DFT results

When [AlF(N(CH3)2)2] adsorbed on Ni2Al3(10-11) terminated by a layer of Al atoms is calculated with detailed balance with unit sticking on rev-vdW-DF2 (remark: this method missed its lab check on binding energies), the common logarithm of the desorption rate coefficient k_des in s⁻¹ at 200 °C is -14.8, the common logarithm of the desorption rate coefficient k_des in s⁻¹ at 300 °C is -8.8 and the common logarithm of the desorption rate coefficient k_des in s⁻¹ at 400 °C is -4.6.
When Ni(iPr-amd)2 adsorbed on Al-terminated NiAl(100) (iPr-amd: N,N'-diisopropylacetamidinate) is calculated with detailed balance with unit sticking on rev-vdW-DF2 (remark: this method missed its lab check on binding energies; an adsorbed state has a lower form, perhaps behind a barrier; some starts fell apart, so it may be short-lived), the common logarithm of the desorption rate coefficient k_des in s⁻¹ at 200 °C is 7.9, the common logarithm of the desorption rate coefficient k_des in s⁻¹ at 300 °C is 9.9 and the common logarithm of the desorption rate coefficient k_des in s⁻¹ at 400 °C is 11.3.
When surface-bound SiI3OCH3 on (210)-oriented HfSi (silicon termination, axial lengths b < c < a) is calculated with detailed balance with unit sticking on RPBE//rev-vdW-DF2 (remark: the same calculation in rev-vdW-DF2 missed its lab check on binding energies; an adsorbate has partly split; some starts fell apart, so it may be short-lived), the common logarithm of the desorption rate coefficient k_des in s⁻¹ at 200 °C is 4.6, the common logarithm of the desorption rate coefficient k_des in s⁻¹ at 300 °C is 6.7 and the common logarithm of the desorption rate coefficient k_des in s⁻¹ at 400 °C is 8.1.
When cyclo[CH(CH2CH3)CH2CH2CH2CH2] adsorbed on Rh(100) is calculated with detailed balance with unit sticking on r2SCAN+rVV10//rev-vdW-DF2 (remark: the same calculation in rev-vdW-DF2 missed its lab check on binding energies), the common logarithm of the desorption rate coefficient k_des in s⁻¹ at 200 °C is 4.7, the common logarithm of the desorption rate coefficient k_des in s⁻¹ at 300 °C is 6.8 and the common logarithm of the desorption rate coefficient k_des in s⁻¹ at 400 °C is 8.2.